DFT results

Calculations on W(CH3)6* on Si-terminated tetragonal WSi2(112) with W* preadsorbed at 18.5 nm⁻² (A = 1.24 nm²) with rev-vdW-DF2 (remark: an adsorbed state may be short-lived; it may split as it lands; the layer is metastable) yield a net Bader charge on the adsorbate of -1.37 e, a work function change on adsorption of -0.24 eV and a highest harmonic wavenumber of the adsorbate of 3061 cm-1.
Calculations on atomic O adsorbed on Ru(10-15) precovered with 0.6 cymene per nm² (1.69 nm² cell, cymene: p-cymene) with rev-vdW-DF2 (remark: the search may have missed a lower arrangement of the layer) yield a net Bader charge on the adsorbate of -0.83 e, a work function change on adsorption of 0.18 eV and a highest harmonic wavenumber of the adsorbate of 545 cm-1.
With rev-vdW-DF2, we obtain for an atomic Cl adsorbate on the Si termination of NbSi2(10-12) after preadsorption of F to an areal density of 11.7 atoms/nm² (A = 1.53 nm²) (remark: the surface itself rearranges; the layer rearranges into a lower form than its reference; the layer has a lower arrangement that the search missed; may include a further rebuilding of the surface) a net Bader charge on the adsorbate of -0.66 e, a work function change on adsorption of -0.06 eV and a highest harmonic wavenumber of the adsorbate of 290 cm-1.
Calculations on TaCl5 adsorbed on bare rutile TiO2(110) (coverage 0.87 per nm², intact) with r2SCAN+rVV10 (remark: at best metastable, as a reacted form is lower in r2SCAN+rVV10) yield a net Bader charge on the adsorbate of 0.05 e and a vacuum level shift on adsorption of -0.80 eV.
With rev-vdW-DF2, we obtain for Rh(CH3C(O)CHC(CH2)O)(C2H4)2/Rh(100) (remark: some starts fell apart, so it may be short-lived) a net Bader charge on the adsorbate of -0.56 e, a work function change on adsorption (one adsorbate per 1.82 nm²) of -0.72 eV and a highest harmonic wavenumber of the adsorbate of 3112 cm-1.
Calculations on atomic Al adsorbed on Al-terminated Ni2Al3(10-11) with rev-vdW-DF2 yield a net Bader charge on the adsorbate of -0.04 e, a work function change on adsorption (one adsorbate per 1.21 nm²) of 0.17 eV and a highest harmonic wavenumber of the adsorbate of 230 cm-1.
Calculations on [CH3][N]1[Si]2[N]([CH3])[C]12[CH3] adsorbed on Ni/Si-terminated NiSi(010) (axes b < a < c) with rev-vdW-DF2 yield a net Bader charge on the adsorbate of 0.44 e, a work function change on adsorption (one adsorbate per 1.16 nm²) of -1.70 eV and a highest harmonic wavenumber of the adsorbate of 3050 cm-1.
With r2SCAN+rVV10, we obtain for Sn(NMe2)4 adsorbed on Si(100)-(2×1), with one NH2 and one H on each dimer, and every NH2 on the same side of the row (molecular adsorption, coverage 0.85 nm⁻²) a net Bader charge on the adsorbate of -0.02 e and a vacuum level shift on adsorption of -0.02 eV.
Calculations on Ir(acac)3 adsorbed on Ir(111) precovered with 11.2 Al per nm² (1.61 nm² cell, acac: acetylacetonate) with rev-vdW-DF2 (remark: the surface itself rearranges; the layer rearranges into a higher form than its reference, and a lower one may exist; the search may have missed a lower arrangement of the layer) yield a net Bader charge on the adsorbate of -4.71 e and a work function change on adsorption of -1.04 eV.
With r2SCAN+rVV10, we obtain for acetic acid (HAc) on a bare (100)-oriented NiO substrate (molecular adsorption, coverage 0.73 nm⁻²) (remark: no Hubbard U; at best metastable, as a reacted form is lower in r2SCAN+rVV10) a net Bader charge on the adsorbate of -0.04 e, a vacuum level shift on adsorption of -0.28 eV and a magnitude of the adsorbate's Hirshfeld spin moment of 0.03 μB.
Calculations on an atomic H adsorbate on the Si termination of TaSi2(10-12) after preadsorption of I to an areal density of 6.5 atoms/nm² (A = 1.53 nm²) with rev-vdW-DF2 (remark: the surface itself rearranges; the search may have missed a lower arrangement of the layer) yield a net Bader charge on the adsorbate of -0.42 e, a work function change on adsorption of 0.03 eV and a highest harmonic wavenumber of the adsorbate of 1303 cm-1.
With rev-vdW-DF2, we obtain for SiH3 adsorbed at 5.7 Cl nm⁻² precoverage on the Ni-terminated δ-Ni2Si(100) surface (axes b<a<c) (A = 1.05 nm²) a net Bader charge on the adsorbate of 0.23 e, a work function change on adsorption of -0.25 eV and a highest harmonic wavenumber of the adsorbate of 2177 cm-1.
Calculations on SiHCl2 on silicon-terminated tetragonal MoSi2(112) with a pre-existing CO coverage of 9.7 per nm² (A = 1.24 nm²) with rev-vdW-DF2 (remark: the surface itself rearranges; the layer rearranges into a higher form than its reference, and a lower one may exist; an adsorbed state may be short-lived; the layer has a lower arrangement that the search missed; may include a further rebuilding of the surface) yield a net Bader charge on the adsorbate of -0.02 e, a work function change on adsorption of -0.27 eV and a highest harmonic wavenumber of the adsorbate of 2173 cm-1.
Calculations on adsorbed CH2 on CoAl(110) (mixed Al/Co termination, CH3 precoverage 7.7 nm⁻²) (A = 0.91 nm²) with rev-vdW-DF2 yield a net Bader charge on the adsorbate of -1.00 e, a work function change on adsorption of 0.05 eV and a highest harmonic wavenumber of the adsorbate of 2898 cm-1.
Calculations on SiF4 adsorbed on Si-terminated RhSi(011) (MnP type, axes b < a < c) carrying 15.2 preadsorbed Si per nm² (A = 1.58 nm²) with rev-vdW-DF2 yield a net Bader charge on the adsorbate of -0.05 e, a work function change on adsorption of -0.03 eV and a highest harmonic wavenumber of the adsorbate of 985 cm-1.
Calculations on adsorbed Al(CH3)3 on Mo(110) with preadsorbed Cl at 8.0 atoms/nm² (A = 1.12 nm²) with rev-vdW-DF2 yield a net Bader charge on the adsorbate of 0.01 e, a work function change on adsorption of 0.25 eV and a highest harmonic wavenumber of the adsorbate of 3005 cm-1.
With r2SCAN+rVV10, we obtain for WCl5 adsorbed on bare InP(110) (coverage 0.68 per nm², intact) a net Bader charge on the adsorbate of -0.70 e, a vacuum level shift on adsorption of 0.54 eV and a magnitude of the adsorbate's Hirshfeld spin moment of 1.12 μB.
Calculations on CHC adsorbed on Ru/Si-terminated CsCl-type RuSi(110) precovered with 14.4 Si per nm² (A = 0.97 nm²) with rev-vdW-DF2 (remark: an adsorbed state may be short-lived) yield a net Bader charge on the adsorbate of -3.11 e, a work function change on adsorption of -0.18 eV and a highest harmonic wavenumber of the adsorbate of 2951 cm-1.
Calculations on SiH2Cl2 on GaAs(110) with every top Ga capped by one OH and every top As capped by one H (molecular adsorption, coverage 0.74 nm⁻²) with r2SCAN+rVV10 (remark: the surface is metastable, as it has a lower form; at best metastable, as a reacted form is lower in r2SCAN+rVV10) yield a net Bader charge on the adsorbate of 0.00 e and a vacuum level shift on adsorption of 0.60 eV.
Calculations on GaEt3 adsorbed on Ge(100)-(2×1), with one Cl on each dimer atom (molecular adsorption, coverage 0.78 nm⁻²) with r2SCAN+rVV10 (remark: at best metastable, as a reacted form is lower in r2SCAN+rVV10) yield a net Bader charge on the adsorbate of 0.00 e and a vacuum level shift on adsorption of 0.07 eV.
Calculations on BCl3 adsorbed on GaN(0001), with three Cl for every four top Ga atoms (coverage 0.95 per nm², intact) with r2SCAN+rVV10 (remark: distant slab atoms move, so it may depend on the cell's size; the slab has an unscreened polarization field) yield a net Bader charge on the adsorbate of 0.00 e and a vacuum level shift on adsorption of 0.00 eV.
Calculations on Ru(EtCp)2 adsorbed on Al-terminated RuAl(100) precovered with 6.2 CH3 per nm² (A = 1.61 nm²) with rev-vdW-DF2 yield a net Bader charge on the adsorbate of -0.02 e, a work function change on adsorption of -0.79 eV and a highest harmonic wavenumber of the adsorbate of 3193 cm-1.
With rev-vdW-DF2, we obtain for a SiHCl3 adsorbate on Si-terminated Mo3Si(110) bearing 8.9 C atoms nm⁻² (A = 1.35 nm²) (remark: the surface itself rearranges; may include a further rebuilding of the surface) a net Bader charge on the adsorbate of -0.04 e, a work function change on adsorption of 0.04 eV and a highest harmonic wavenumber of the adsorbate of 2125 cm-1.
Calculations on an otherwise bare InAs(110) slab with adsorbed ethanethiol (molecular adsorption, coverage 0.64 nm⁻²) with r2SCAN+rVV10 yield a net Bader charge on the adsorbate of 0.08 e and a vacuum level shift on adsorption of -0.42 eV.